With r2SCAN with semicore states, we obtain for an O atom (bonded to 2 In, 1 Ga and 1 Zn at 1.98 to 2.30 Å) in low-density a-InGaZnO4 model with ρ = 5.53 g·cm⁻³ (pristine structure from quench run 7) (remark: such values missed their lab check; a learned potential made the glass) a C_Q(¹⁷O) of 3.09 MHz.